Crystal  Symmetry  System  Theory  Result
VOF2  Pnn2  Cl substituting for O, 1 in 8  DFT-r2SCAN  net spin moment of the cell 9 μB; largest spin moment on one atom 1.434 μB
YRuSn2  -  (001) film, about 11 Å thick (on the ordered crystal's own axes), with Pb for the outermost Sn  DFT-r2SCAN  work function 3.9 eV
AgZn2Ga  P4/mmm  -  DFT-r2SCAN  computed band gap 0.0 eV
La3Pd  Cmcm  -  r2SCAN+SOC  density of states within about 0.4 eV of the Fermi level 1.263 states/eV per atom
CsMnO6At  P312  neutral Li_i defect, relative to the pure elements, supercell of 27 atoms  SOGGA  defect formation energy -1.7 eV
Ag3AsSe4  Pmn21  (100) surface, 15.9 Å film  DFT-r2SCAN  electron affinity 4.5 eV
Y2Sc4Sn3O2  I4/mmm  (101)-oriented surface, 4.3-Å-thick slab  optB88-vdW  work function 2.5 eV
Be2Cd3SSe4  Imm2  -  HSEsol  computed band gap 2.2 eV